Simulation summary

At the PET-OMat-S (machine-learned potential) level, ordered Sn₀.₅Ge₀.₅S (P1, triclinic) (remark: doubtful: it includes the strain energy of another functional's geometry) shows an energy per atom referenced to the Pmn21 atomic arrangement of -5.379 meV per atom.

According to rigid-ion Morse (force field), GeSiO4 (C2/m) has an energy per atom referenced to the Pmn21 atomic arrangement of 1.524 meV per atom.

According to r2SCAN, yttrium tantalate (C2/c, monoclinic) has an energy per atom referenced to the Pmn21 atomic arrangement of 56.92 meV per atom.

At the SevenNet-0 (machine-learned potential) level, ordered Mg₀.₂₅Zn₀.₇₅O (Pmc2₁, orthorhombic) (Pmc21 configuration, 33% heteroatomic pairs) shows an energy per atom referenced to the Pmn21 atomic arrangement of 0.809 meV per atom.

According to PBE, HfZrSi2 (Pmc21) (remark: doubtful: it includes the strain energy of another functional's geometry) has an energy per atom referenced to the Pmn21 atomic arrangement of 0.470 meV per atom.

According to AM05, MnFeP₂ (Cm, monoclinic) (remark: doubtful: it includes the strain energy of another functional's geometry) has an energy per atom referenced to the Pmn21 atomic arrangement of 3.591 meV per atom.

At the SevenNet-l3i5 (machine-learned potential) level, ordered Sn₀.₅Si₀.₅O₂ (Cmmm, orthorhombic) (Pm configuration, 67% heteroatomic pairs) shows an energy per atom referenced to the Pmn21 atomic arrangement of -14.93 meV per atom.

At the HSE06 level, Ga3PAs2 (Imm2) (remark: doubtful: it includes the strain energy of another functional's geometry) shows an energy per atom referenced to the Pmn21 atomic arrangement of -1.007 meV per atom.

According to LDA, TiVO₄ (C2/c, monoclinic) (remark: doubtful: it includes the strain energy of another functional's geometry) has an energy per atom referenced to the Pmn21 atomic arrangement of 1.843 meV per atom.

According to PBEsol, ordered Mg₀.₂₅Zn₀.₇₅S (Pmc2₁, orthorhombic) has an energy per atom referenced to the Pmn21 atomic arrangement of 0.613 meV per atom.

At the LDA level, ordered In₀.₅Ga₀.₅P (Amm2, orthorhombic) (remark: doubtful: it includes the strain energy of another functional's geometry) shows an energy per atom referenced to the Pmn21 atomic arrangement of 10.33 meV per atom.

According to PW91, Ge2SSe (P21/m) (remark: doubtful: it includes the strain energy of another functional's geometry) has an energy per atom referenced to the Pmn21 atomic arrangement of -0.516 meV per atom.